Relaxed structures from a DFT study of interstitial O near the interface of Al2O3 on GaN(0001)

They can include metastable forms and reference structures, such as a clean host or a free molecule. Learned potentials proposed many of the starting structures, and made any amorphous part.

A periodic cell (Al52Ga75H4N75O80), relaxed in r2SCAN:
286
Lattice="11.4785 0 0 -0.4415 11.47 0 -0.3313 -0.3754 23.6772" pbc="T T T"
N 2.555 3.988 0.005
N 7.838 5.5 0.001
N 0.797 10.095 0.032
N 0.354 1.673 0.138
N 8.718 2.45 0.064
N 10.95 4.792 0.083
N 6.965 8.558 0.148
N 6.539 0.175 0.227
N 4.745 6.268 0.162
N 1.702 7.112 0.162
N 3.91 9.375 0.186
N 10.048 7.857 0.259
N 9.158 10.896 0.281
Ga 1.288 5.279 0.631
Ga 5.161 1.488 0.669
Ga 2.161 2.205 0.684
Ga 10.47 2.969 0.658
Ga 7.354 3.74 0.657
Ga 4.315 4.467 0.738
Ga 9.543 6.038 0.717
Ga 2.548 10.634 0.743
Ga 8.297 0.734 0.843
Ga 6.547 6.756 0.768
Ga 3.484 7.583 0.814
Ga 0.347 8.36 0.819
Ga 5.672 9.833 0.827
Ga 10.972 11.34 0.796
Ga 8.687 9.091 0.883
N 1.321 5.302 2.535
N 10.486 2.934 2.611
N 5.184 1.447 2.66
N 2.106 2.221 2.662
N 7.4 3.731 2.66
N 4.313 4.491 2.704
N 9.576 6.04 2.667
N 6.531 6.791 2.726
N 2.54 10.631 2.707
N 10.959 11.384 2.739
N 8.288 0.694 2.77
N 3.438 7.573 2.75
N 0.355 8.324 2.758
N 8.731 9.09 2.807
N 5.653 9.859 2.762
Ga 10.97 4.762 2.898
Ga 3.425 0.951 3.34
Ga 5.642 3.221 3.329
Ga 2.531 4.007 3.345
Ga 6.507 0.19 3.365
Ga 0.348 1.721 3.352
Ga 8.734 2.49 3.354
Ga 7.84 5.499 3.351
Ga 4.76 6.276 3.353
Ga 1.669 7.021 3.381
Ga 10.064 7.789 3.386
Ga 6.96 8.571 3.405
Ga 3.87 9.363 3.37
Ga 0.796 10.111 3.399
Ga 9.183 10.888 3.395
O 0.078 4.879 4.601
N 6.513 0.181 5.315
N 3.417 0.944 5.302
N 0.339 1.707 5.319
N 8.737 2.454 5.317
N 5.662 3.222 5.292
N 2.58 3.99 5.327
N 7.833 5.522 5.308
N 4.758 6.295 5.31
N 1.687 7.055 5.347
N 10.063 7.793 5.341
N 6.971 8.59 5.349
N 3.872 9.368 5.322
N 0.783 10.1 5.345
N 9.188 10.882 5.346
Ga 5.184 1.45 5.948
Ga 4.343 4.497 5.933
N 10.847 4.72 5.864
Ga -0.081 -0.086 5.994
Ga 8.279 0.672 5.963
Ga 2.103 2.219 5.978
Ga 7.421 3.735 5.959
Ga 6.519 6.8 5.954
Ga 3.444 7.584 5.957
Ga 0.351 8.309 5.995
Ga 8.751 9.095 5.977
Ga 5.637 9.872 5.961
Ga 2.544 10.634 5.974
Ga 10.469 2.87 6.087
Ga 1.333 5.29 6.079
Ga 9.531 6.077 6.063
N 8.291 0.667 7.919
N 5.177 1.451 7.897
N 2.097 2.204 7.945
N 7.426 3.737 7.914
N 4.329 4.511 7.881
N 6.541 6.813 7.901
N 3.434 7.581 7.909
N 8.771 9.093 7.929
N 5.637 9.881 7.908
N 2.536 10.629 7.925
N -0.069 -0.098 7.953
N 10.507 2.912 8.034
N 1.266 5.271 8.048
N 9.579 6.041 8.002
N 0.35 8.306 7.952
Ga 5.644 3.231 8.513
Ga 4.769 6.303 8.5
Ga 6.983 8.616 8.521
Ga 3.869 9.368 8.545
Ga 6.511 0.2 8.559
Ga 3.425 0.932 8.586
Ga 8.723 2.438 8.59
Ga 2.598 3.969 8.581
Ga 10.916 4.749 8.578
Ga 7.825 5.525 8.599
Ga 1.693 7.073 8.616
Ga 10.069 7.801 8.623
Ga 0.794 10.08 8.618
Ga 9.197 10.882 8.585
Ga 0.362 1.654 8.668
N 5.636 3.254 10.44
N 4.782 6.322 10.423
N 6.489 0.249 10.505
N 3.404 0.925 10.543
N 8.732 2.444 10.522
N 2.613 3.968 10.537
N 6.993 8.666 10.455
N 3.857 9.378 10.486
N 9.22 10.89 10.533
N 10.879 4.744 10.568
N 7.807 5.53 10.554
N 1.702 7.039 10.594
N 10.075 7.763 10.57
N 0.805 10.022 10.585
N 0.356 1.631 10.656
Ga 1.229 5.216 11.009
Ga 7.389 3.718 11.078
Ga 4.386 4.558 11.085
Ga 6.509 6.872 11.086
Ga 3.495 7.593 11.102
Ga 8.774 9.116 11.108
Ga 5.636 9.924 11.064
Ga 8.276 0.658 11.201
Ga 5.15 1.52 11.173
Ga 2.134 2.208 11.227
Ga 10.479 2.929 11.15
Ga 2.541 10.614 11.211
Ga 9.54 6.02 11.284
Ga 0.344 8.246 11.277
Ga -0.508 11.27 11.311
H 8.289 0.566 12.732
O 1.108 5.031 12.844
O 6.585 7.393 12.847
O 4.796 1.935 12.948
O 7.316 3.368 12.897
O 4.784 4.784 12.927
O 3.888 7.514 12.901
O 9.073 8.974 12.938
O 5.34 10.002 12.88
O 1.836 2.452 13.062
O 10.398 3.005 13.093
O 9.035 6.138 13.144
O -0.247 10.71 13.105
O 2.559 10.844 13.097
O 0.227 7.861 13.182
Al 8.143 7.679 13.673
Al 5.603 3.309 13.754
Al 0.511 3.594 13.796
Al 5.299 8.391 13.813
Al 8.734 2.908 13.894
Al 4.034 6.071 13.926
Al 0.843 6.382 13.942
Al 4.172 10.903 13.935
Al 10.571 9.207 14.083
Al 1.135 11.147 14.313
Al 2.837 2.407 14.543
O 8.651 1.336 14.757
O -0.289 5.241 14.83
O 2.431 6.2 14.766
Al 9.342 5.741 14.918
O 6.966 8.629 14.863
O 5.532 0.477 15.016
O 4.115 3.601 14.999
O 4.25 9.429 14.972
O 5.082 6.863 15.075
O 9.649 7.63 15.111
O 0.417 0.792 15.181
O 3.038 0.751 15.23
O 6.643 2.983 15.242
O 8.975 4.023 15.193
O 0.716 9.635 15.24
O 9.444 10.252 15.232
Al 10.143 0.509 15.372
O 1.355 3.158 15.37
Al 7.02 1.181 15.596
O 7.532 5.95 15.658
Al 7.96 9.648 15.952
Al 6.503 7.325 16.132
Al 7.457 4.23 16.291
Al 4.494 0.844 16.502
Al 2.423 6.498 16.511
Al 0.621 1.984 16.639
Al -0.154 5.073 16.63
O 7.249 11.101 16.563
Al 4.343 3.965 16.727
Al 4.072 9.164 16.659
O 10.32 1.457 16.843
O 2.591 8.221 16.85
O 0.747 6.508 16.902
Al 0.98 9.104 16.892
O 9.734 5.83 16.967
Al 9.621 7.617 17.023
O 7.971 8.278 17.091
O 6.138 1.446 17.214
O 3.805 2.372 17.28
O 5.917 4.538 17.365
O 3.221 5.212 17.418
O 5.332 8.069 17.352
O 10.771 8.906 17.438
O -0.003 3.569 17.514
O 3.977 10.756 17.459
O 8.496 3.828 17.777
Al 9.542 2.462 18.03
Al 7.135 0.372 18.082
O 1.497 1.407 18.126
O 1.557 9.862 18.474
Al 9.057 5.368 18.695
O 8.483 1.192 18.761
Al 3.306 2.323 18.974
O 9.697 7.228 19.006
Al 5.072 7.689 19.063
Al 10.27 9.311 19.118
Al 1.532 -0.014 19.204
Al 5.886 4.653 19.191
O 8.678 10.128 19.342
O 5.903 10.796 19.254
O -0.63 11.026 19.308
Al 0.307 3.464 19.377
O 2.136 3.677 19.369
Al 2.929 5.328 19.365
O 4.645 6.024 19.41
O 3.744 8.818 19.425
Al 4.089 10.655 19.356
O 10.551 2.201 19.498
O 10.696 4.958 19.466
O 1.672 6.648 19.455
O 3.392 0.599 19.585
Al 1.943 8.453 19.648
Al 9.857 0.501 19.669
O 4.803 3.285 19.652
O 7.527 5.227 19.695
Al -0.194 6.673 19.808
O 6.497 8.101 19.939
Al 7.113 9.692 19.863
O 0.116 8.508 20.076
O 1.58 -0.269 21.136
O 6.713 2.074 21.301
O 0.527 3.615 21.296
O 3.045 5.145 21.285
O 3.981 10.626 21.322
O 9.315 0.632 21.399
O 3.417 2.274 21.514
Al 5.235 2.94 21.536
O 5.795 4.773 21.511
O 10.781 6.33 21.545
O 2.04 8.661 21.468
O 8.942 3.858 21.553
Al 7.589 5.141 21.629
O 7.243 9.764 21.634
Al 3.17 0.456 21.675
O 8.021 6.929 21.716
O 4.829 7.646 21.742
O 10.027 9.285 21.721
Al 2.243 3.631 21.8
Al 0.476 9.604 21.762
Al 8.325 2.13 21.858
Al 10.592 4.525 21.863
Al 6.63 8.075 21.888
Al 4.473 5.9 21.978
Al 3.667 9.01 22.01
Al 9.63 7.547 22.112
Al 8.762 10.489 22.141
H 0.039 1.241 22.795
H 1.393 6.85 22.826
H 6.241 -0.23 22.883
N 3.096 0.516 23.646
N 5.263 2.865 23.633

A periodic cell (Al52Ga75H4N75O80, charge +2, net moment 2 μB), relaxed in r2SCAN:
286
Lattice="11.4785 0 0 -0.4415 11.47 0 -0.3313 -0.3754 23.6772" pbc="T T T"
N 7.851 5.515 0.028
N 0.795 10.103 0.022
N 8.737 2.473 0.104
N 2.531 4.018 0.059
N 10.95 4.806 0.12
N 6.961 8.568 0.144
N 6.534 0.186 0.214
N 0.336 1.704 0.183
N 4.747 6.278 0.158
N 1.688 7.085 0.23
N 3.905 9.381 0.176
N 10.042 7.855 0.281
N 9.152 10.903 0.268
Ga 7.344 3.755 0.638
Ga 5.158 1.498 0.651
Ga 2.167 2.209 0.665
Ga 10.472 3.022 0.731
Ga 4.313 4.483 0.729
Ga 1.241 5.266 0.744
Ga 2.546 10.642 0.72
Ga 8.294 0.739 0.816
Ga 9.559 6.035 0.757
Ga 6.548 6.768 0.752
Ga 3.487 7.592 0.793
Ga 0.343 8.376 0.805
Ga 5.667 9.843 0.804
Ga 10.964 11.344 0.763
Ga 8.678 9.103 0.864
N 2.124 2.219 2.647
N 5.187 1.458 2.655
N 10.504 2.995 2.735
N 7.383 3.754 2.651
N 4.305 4.506 2.705
N 1.248 5.292 2.712
N 9.598 6.053 2.732
N 6.529 6.804 2.723
N 3.443 7.582 2.738
N 0.357 8.35 2.749
N 5.65 9.871 2.749
N 2.542 10.641 2.695
N 10.953 11.383 2.715
N 8.284 0.701 2.752
N 8.721 9.115 2.796
Ga 10.953 4.812 3.193
Ga 6.504 0.197 3.345
Ga 3.438 0.949 3.324
Ga 0.384 1.688 3.289
Ga 8.687 2.494 3.295
Ga 5.633 3.229 3.312
Ga 2.554 3.987 3.328
Ga 7.829 5.514 3.329
Ga 4.762 6.289 3.335
Ga 3.871 9.377 3.346
Ga 1.684 7.078 3.357
Ga 10.061 7.843 3.354
Ga 6.955 8.585 3.384
Ga 0.802 10.13 3.378
Ga 9.18 10.905 3.372
O 10.965 4.849 5.214
N 6.521 0.195 5.302
N 3.419 0.954 5.296
N 0.361 1.705 5.269
N 8.722 2.489 5.273
N 5.646 3.236 5.287
N 2.52 3.989 5.306
N 7.862 5.516 5.298
N 4.759 6.296 5.298
N 1.665 7.066 5.314
N 10.074 7.837 5.314
N 6.972 8.594 5.334
N 3.867 9.373 5.303
N 0.787 10.127 5.33
N 9.191 10.907 5.334
Ga 10.505 2.989 5.622
Ga 8.284 0.685 5.947
Ga 5.186 1.455 5.935
Ga 7.402 3.745 5.948
Ga 4.319 4.508 5.913
Ga 6.523 6.807 5.938
Ga 3.449 7.591 5.933
Ga 5.635 9.877 5.939
Ga -0.085 -0.079 5.988
Ga 2.104 2.205 5.976
Ga 1.317 5.316 5.983
Ga 9.55 6.123 5.955
Ga 0.354 8.348 5.974
Ga 8.739 9.122 5.957
Ga 2.551 10.642 5.964
N 10.646 3.461 7.498
N 8.249 0.618 7.902
N 5.18 1.453 7.885
N 2.083 2.19 7.945
N 7.424 3.729 7.905
N 4.299 4.509 7.858
N 1.268 5.313 7.93
N 9.586 6.108 7.884
N 6.548 6.8 7.881
N 3.449 7.583 7.88
N 0.358 8.296 7.927
N 8.753 9.114 7.907
N 5.625 9.858 7.885
N 2.541 10.63 7.918
N -0.497 11.301 7.949
N 10.418 2.48 8.27
Ga 5.611 3.242 8.505
Ga 4.774 6.299 8.486
Ga 6.975 8.609 8.51
Ga 3.871 9.362 8.54
Ga 6.471 0.156 8.552
Ga 3.45 0.924 8.59
Ga 2.57 3.97 8.562
Ga 10.972 5.048 8.618
Ga 7.843 5.529 8.57
Ga 1.726 7.098 8.586
Ga 10.059 7.864 8.592
Ga 0.823 10.034 8.625
Ga 9.189 10.877 8.595
Ga 8.491 2.331 8.681
Ga 0.523 1.438 8.793
N 5.636 3.257 10.423
N 4.787 6.318 10.403
N 6.993 8.663 10.437
N 6.486 0.235 10.49
N 3.407 0.923 10.54
N 2.603 3.966 10.51
N 10.884 4.742 10.518
N 7.825 5.533 10.519
N 10.078 7.753 10.535
N 3.853 9.37 10.475
N 9.222 10.888 10.536
N 8.7 2.427 10.565
N 1.705 7.026 10.554
N 0.81 10.008 10.585
N 0.384 1.598 10.714
Ga 1.244 5.215 11.024
Ga 10.478 2.911 11.133
Ga 7.373 3.742 11.098
Ga 4.383 4.559 11.078
Ga 6.513 6.872 11.077
Ga 3.5 7.585 11.097
Ga 8.77 9.104 11.107
Ga 5.631 9.91 11.067
Ga 8.258 0.619 11.241
Ga 5.164 1.516 11.168
Ga 2.547 10.608 11.225
Ga 2.167 2.211 11.274
Ga 9.534 6.03 11.298
Ga 0.348 8.231 11.275
Ga -0.51 11.234 11.353
H 8.249 0.5 12.764
O 1.079 5.046 12.834
O 6.593 7.39 12.832
O 4.82 1.933 12.926
O 7.31 3.393 12.9
O 4.772 4.778 12.911
O 3.888 7.506 12.888
O 9.081 8.96 12.923
O 5.336 9.996 12.873
O 1.845 2.49 13.082
O 10.387 3.027 13.059
O 9.042 6.131 13.134
O -0.243 10.697 13.119
O 2.559 10.85 13.097
O 0.23 7.856 13.163
Al 8.145 7.676 13.68
Al 5.593 3.306 13.76
Al 0.489 3.616 13.811
Al 5.3 8.386 13.817
Al 8.726 2.919 13.899
Al 4.033 6.065 13.923
Al 4.174 10.902 13.939
Al 0.84 6.39 13.956
Al 10.571 9.2 14.1
Al 1.138 11.147 14.336
Al 2.808 2.423 14.591
O 8.652 1.339 14.739
O -0.288 5.231 14.825
O 2.434 6.194 14.758
Al 9.344 5.742 14.929
O 6.966 8.629 14.854
O 5.528 0.485 15.011
O 4.112 3.609 14.995
O 4.253 9.427 14.97
O 5.089 6.861 15.059
O 9.654 7.631 15.098
O 0.409 0.796 15.184
O 3.028 0.754 15.232
O 6.649 2.987 15.234
O 8.985 4.022 15.197
O 0.711 9.624 15.24
O 9.436 10.251 15.222
Al 10.135 0.508 15.381
O 1.329 3.169 15.387
Al 7.02 1.183 15.594
O 7.537 5.954 15.639
Al 7.952 9.652 15.951
Al 6.504 7.324 16.132
Al 7.459 4.234 16.293
Al 4.497 0.849 16.505
Al 2.428 6.504 16.508
Al -0.151 5.074 16.635
O 7.254 11.113 16.56
Al 0.602 1.986 16.656
Al 4.345 3.977 16.728
Al 4.072 9.17 16.662
O 10.309 1.457 16.85
O 2.594 8.225 16.848
O 0.744 6.522 16.87
Al 0.977 9.095 16.896
O 9.735 5.835 16.96
Al 9.62 7.619 17.03
O 7.968 8.277 17.083
O 6.137 1.454 17.209
O 3.801 2.382 17.267
O 5.328 8.065 17.347
O 5.919 4.551 17.361
O 3.221 5.22 17.416
O 10.764 8.912 17.436
O -0.021 3.572 17.527
O 3.973 10.763 17.459
O 8.493 3.838 17.779
Al 9.543 2.475 18.039
Al 7.137 0.385 18.084
O 1.506 1.414 18.128
O 1.554 9.865 18.473
Al 9.056 5.375 18.701
O 8.48 1.205 18.77
Al 3.279 2.329 18.955
O 9.693 7.228 19.004
Al 5.069 7.689 19.061
Al 10.268 9.325 19.114
Al 1.528 -0.011 19.205
Al 5.884 4.654 19.189
O 5.9 10.805 19.249
O -0.634 11.038 19.304
Al 0.299 3.477 19.395
O 2.125 3.688 19.367
Al 2.92 5.334 19.369
O 4.64 6.025 19.423
O 1.662 6.654 19.447
O 3.744 8.823 19.43
O 8.678 10.137 19.359
Al 4.088 10.665 19.355
O 10.551 2.21 19.511
O 10.692 4.968 19.48
O 3.391 0.616 19.597
Al 1.94 8.456 19.646
Al 9.856 0.514 19.677
O 4.799 3.285 19.655
O 7.525 5.225 19.703
Al -0.2 6.682 19.819
O 6.498 8.102 19.934
Al 7.106 9.698 19.858
O 0.108 8.519 20.078
O 1.577 -0.267 21.134
O 6.722 2.092 21.344
O 0.525 3.623 21.321
O 3.033 5.158 21.298
O 3.979 10.637 21.321
O 9.32 0.645 21.413
O 3.406 2.298 21.547
Al 5.23 2.95 21.526
O 5.797 4.778 21.527
O 2.035 8.658 21.468
O 8.951 3.872 21.581
Al 7.592 5.146 21.626
O 10.789 6.34 21.566
O 7.231 9.771 21.631
Al 3.166 0.47 21.655
O 8.019 6.932 21.724
O 4.829 7.654 21.743
O 10.022 9.28 21.735
Al 0.472 9.603 21.746
Al 2.233 3.653 21.835
Al 8.342 2.145 21.878
Al 10.598 4.538 21.889
Al 6.628 8.081 21.874
Al 4.473 5.909 21.965
Al 3.663 9.016 21.991
Al 9.625 7.547 22.126
Al 8.756 10.49 22.122
H -0.022 1.312 22.837
H 6.23 -0.219 22.869
H 1.358 6.749 22.886
N 3.093 0.524 23.638
N 5.255 2.877 23.642

A periodic cell (Al52Ga75H4N75O80), relaxed in r2SCAN:
286
Lattice="11.4785 0 0 -0.4415 11.47 0 -0.3313 -0.3754 23.6772" pbc="T T T"
N 7.858 5.511 0.023
N 0.796 10.1 0.015
N 8.74 2.468 0.093
N 2.532 4.015 0.066
N 10.955 4.803 0.106
N 6.964 8.564 0.138
N 6.536 0.183 0.21
N 0.338 1.699 0.171
N 4.751 6.275 0.153
N 1.692 7.08 0.228
N 3.908 9.379 0.174
N 10.047 7.85 0.272
N 9.154 10.897 0.26
Ga 7.351 3.75 0.649
Ga 5.159 1.496 0.661
Ga 2.164 2.204 0.68
Ga 10.475 3.019 0.734
Ga 4.316 4.48 0.739
Ga 2.547 10.64 0.726
Ga 8.297 0.737 0.819
Ga 1.237 5.261 0.76
Ga 9.569 6.027 0.766
Ga 6.554 6.762 0.758
Ga 3.489 7.587 0.799
Ga 0.346 8.371 0.809
Ga 5.672 9.839 0.81
Ga 10.965 11.343 0.767
Ga 8.684 9.096 0.867
N 2.119 2.214 2.649
N 7.391 3.745 2.648
N 8.286 0.696 2.744
N 5.187 1.456 2.652
N 10.506 2.992 2.708
N 4.308 4.5 2.705
N 1.246 5.284 2.714
N 9.604 6.044 2.728
N 6.533 6.796 2.721
N 3.445 7.576 2.738
N 0.36 8.344 2.744
N 5.653 9.865 2.746
N 2.545 10.638 2.691
N 10.954 11.378 2.707
N 8.724 9.106 2.789
Ga 10.952 4.793 3.24
Ga 3.435 0.949 3.338
Ga 0.368 1.691 3.315
Ga 8.707 2.488 3.32
Ga 5.643 3.226 3.328
Ga 2.552 3.982 3.344
Ga 7.837 5.505 3.344
Ga 4.765 6.284 3.348
Ga 6.507 0.195 3.352
Ga 1.683 7.068 3.373
Ga 10.065 7.832 3.368
Ga 6.959 8.579 3.394
Ga 3.873 9.373 3.355
Ga 0.803 10.126 3.384
Ga 9.181 10.899 3.378
O 10.971 4.868 5.205
N 6.514 0.188 5.297
N 3.417 0.957 5.297
N 0.349 1.687 5.261
N 8.727 2.468 5.262
N 5.655 3.235 5.29
N 2.522 3.986 5.307
N 7.869 5.509 5.3
N 4.763 6.292 5.301
N 1.669 7.056 5.317
N 10.077 7.832 5.315
N 6.974 8.588 5.335
N 3.869 9.369 5.303
N 0.795 10.116 5.323
N 9.188 10.896 5.324
Ga 10.5 2.969 5.818
Ga 5.185 1.456 5.946
Ga 4.321 4.499 5.927
Ga 6.532 6.797 5.95
Ga 3.447 7.585 5.944
Ga 5.638 9.874 5.949
Ga -0.082 -0.087 5.987
Ga 8.282 0.683 5.952
Ga 2.075 2.205 5.992
Ga 7.432 3.729 5.971
Ga 1.301 5.297 6.014
Ga 9.565 6.103 5.981
Ga 0.359 8.34 5.985
Ga 8.746 9.118 5.97
Ga 2.552 10.644 5.972
N 10.688 3.54 7.517
N 8.237 0.62 7.889
N 5.181 1.456 7.889
N 2.092 2.187 7.945
N 7.434 3.725 7.917
N 4.309 4.507 7.865
N 1.321 5.371 7.945
N 9.577 6.18 7.894
N 6.551 6.802 7.887
N 3.468 7.602 7.885
N 0.371 8.311 7.932
N 8.754 9.141 7.912
N 5.631 9.864 7.888
N 2.552 10.636 7.92
N -0.486 11.285 7.928
Ga 5.635 3.242 8.512
Ga 2.554 3.976 8.55
Ga 10.969 5.021 8.543
Ga 4.776 6.299 8.485
Ga 6.985 8.614 8.508
Ga 3.881 9.374 8.543
Ga 6.485 0.172 8.551
Ga 3.442 0.939 8.594
N 10.439 2.568 8.576
Ga 7.868 5.524 8.562
Ga 1.74 7.119 8.595
Ga 10.066 7.891 8.597
Ga 0.824 10.056 8.622
Ga 9.196 10.916 8.583
Ga 0.453 1.49 8.748
Ga 8.596 2.342 8.671
N 5.624 3.266 10.433
N 4.783 6.322 10.406
N 6.996 8.663 10.439
N 6.476 0.226 10.489
N 3.423 0.928 10.546
N 2.59 3.97 10.507
N 10.886 4.814 10.495
N 7.825 5.533 10.519
N 10.077 7.784 10.543
N 3.854 9.373 10.482
N 9.224 10.905 10.532
N 8.627 2.397 10.617
N 1.712 7.043 10.567
N 0.818 10.013 10.587
N 0.422 1.56 10.732
Ga 10.479 2.915 10.834
Ga 1.227 5.226 11.001
Ga 7.367 3.738 11.108
Ga 4.365 4.56 11.067
Ga 6.517 6.868 11.062
Ga 3.498 7.588 11.098
Ga 8.775 9.129 11.095
Ga 5.633 9.911 11.057
Ga 5.172 1.52 11.166
Ga 2.548 10.621 11.217
Ga 8.245 0.617 11.26
Ga 2.156 2.205 11.26
Ga 9.544 6.038 11.271
Ga 0.35 8.244 11.266
Ga -0.501 11.255 11.343
H 8.188 0.367 12.772
O 1.102 5.046 12.828
O 6.574 7.385 12.827
O 4.861 1.922 12.939
O 7.305 3.438 12.934
O 4.753 4.777 12.908
O 3.868 7.494 12.899
O 9.067 8.974 12.924
O 5.335 9.976 12.872
O 10.399 3.036 13.011
O 1.87 2.495 13.088
O 9.029 6.153 13.125
O -0.241 10.686 13.117
O 2.565 10.866 13.107
O 0.226 7.867 13.17
Al 5.598 3.322 13.75
Al 0.477 3.589 13.739
Al 8.128 7.684 13.653
Al 8.785 2.94 13.833
Al 5.283 8.366 13.805
Al 4.008 6.048 13.931
Al 0.833 6.386 13.932
Al 4.188 10.89 13.922
Al 10.563 9.204 14.078
Al 1.132 11.166 14.317
Al 2.784 2.459 14.612
O 8.637 1.371 14.722
O -0.313 5.273 14.813
O 2.409 6.207 14.777
Al 9.333 5.749 14.9
O 6.956 8.622 14.852
O 5.514 0.469 15.018
O 4.081 3.653 14.998
O 4.239 9.416 14.965
O 5.077 6.848 15.062
O 9.649 7.64 15.104
O 0.388 0.815 15.15
O 8.974 4.023 15.179
O 9.434 10.255 15.214
Al 10.113 0.517 15.346
O 3 0.796 15.263
O 6.588 3.001 15.271
O 0.724 9.66 15.252
O 1.279 3.198 15.382
Al 7.005 1.203 15.577
O 7.532 5.954 15.642
Al 7.951 9.649 15.936
Al 6.496 7.319 16.122
Al 7.464 4.232 16.282
Al 4.481 0.849 16.497
Al 2.401 6.483 16.527
O 7.255 11.116 16.54
Al 0.582 1.969 16.631
Al -0.175 5.029 16.602
Al 4.369 3.986 16.726
Al 4.053 9.156 16.653
O 10.298 1.412 16.848
O 2.564 8.214 16.861
Al 0.983 9.147 16.902
O 9.725 5.829 16.965
O 0.746 6.424 16.963
Al 9.621 7.615 17.012
O 7.97 8.284 17.083
O 6.125 1.439 17.211
O 3.81 2.396 17.271
O 5.318 8.061 17.343
O 5.932 4.565 17.378
O 3.248 5.227 17.429
O 10.78 8.898 17.437
O 3.956 10.753 17.45
O -0.086 3.533 17.524
O 8.493 3.825 17.775
Al 9.564 2.472 18.024
Al 7.144 0.378 18.066
O 1.49 1.406 18.108
O 1.562 9.881 18.484
Al 9.06 5.366 18.69
O 8.481 1.203 18.762
Al 3.295 2.34 18.956
O 9.699 7.234 19.009
Al 5.067 7.688 19.057
Al 10.262 9.301 19.114
Al 1.52 -0.001 19.206
Al 5.892 4.658 19.2
O 5.898 10.799 19.233
O 2.119 3.687 19.341
O 8.673 10.129 19.346
Al 4.082 10.666 19.341
O -0.638 11.021 19.308
Al 0.297 3.467 19.388
Al 2.927 5.328 19.366
O 4.646 6.027 19.441
O 3.746 8.824 19.425
O 10.554 2.193 19.516
O 10.694 4.958 19.481
O 1.681 6.653 19.474
O 3.39 0.625 19.589
Al 1.945 8.457 19.646
Al 9.851 0.503 19.666
O 4.799 3.292 19.663
O 7.537 5.222 19.706
Al -0.188 6.673 19.803
Al 7.103 9.694 19.849
O 6.497 8.098 19.928
O 0.118 8.514 20.074
O 1.575 -0.259 21.132
O 6.724 2.094 21.335
O 0.534 3.619 21.314
O 3.041 5.14 21.298
O 3.977 10.64 21.312
O 9.313 0.636 21.403
O 3.405 2.297 21.544
Al 5.234 2.951 21.54
O 5.806 4.78 21.524
O 2.04 8.669 21.466
O 8.957 3.866 21.575
Al 7.602 5.143 21.634
O 10.796 6.337 21.555
O 7.23 9.768 21.622
Al 3.166 0.471 21.66
O 8.023 6.932 21.718
O 4.83 7.656 21.74
O 10.021 9.275 21.721
Al 0.474 9.606 21.744
Al 8.344 2.141 21.876
Al 2.234 3.649 21.854
Al 10.606 4.535 21.884
Al 6.63 8.078 21.875
Al 4.477 5.908 21.962
Al 3.667 9.02 21.995
Al 9.632 7.54 22.121
Al 8.755 10.484 22.12
H -0.012 1.306 22.827
H 6.231 -0.221 22.866
H 1.361 6.739 22.885
N 3.095 0.522 23.636
N 5.258 2.876 23.637
